First-principles data

Within r2SCAN, an arsenic-on-cadmium substitution (As_Cd) in stannite Cu2CdSiTe4 (#121) (1 in every 4 substituted) is found to have a computed ε(lowest unoccupied) − ε(highest occupied) of 0.000 eV.